orthorhombic Ta₂Mn₃Al (#65), -2.4% biaxial strain in the (001) plane
functional: GGA-PBEsol
net magnetic moment μ: 0.3 μB/atom

Sr2PbB3P3O15 (C2), +3% uniaxial strain along [100]
functional: GGA-PBEsol
atomic volume: 12 Å³/atom

monoclinic ScGaInYN₄ (#6)
functional: GGA-PBEsol
min. optical phonon freq. at Γ (imag. as negative): 86.31 1/cm
direction-averaged optical dielectric constant: 6.771
zero-frequency electronic refractive index (directional average): 2.602

hexagonal HfNiAl (#189), -1.2% uniaxial strain along [1-100]
functional: r²SCAN
remark: doubtful
E_strained − E_unstrained: 1.003 meV per atom

Nb4AlC3 (P63/mmc)
functional: MACE-MPA-0 (machine-learned potential)
atomic volume: 13 Å³/atom

CdZr3Se (Cmcm)
functional: r2SCAN+D3(BJ)-ATM
E_form: -0.6 eV per atom

rhombohedral Nb₃Ru₄Zn (#166)
functional: optB86b-vdW
remark: doubtful: it includes the strain energy of another functional's geometry
E_form: -0.3 eV per atom

monoclinic ScOI (#12)
functional: HSE06+D3
minimum first-shell coordination distance d_min of I: 2.889 angstrom
distance from I to its farthest first-shell neighbor: 4.391 angstrom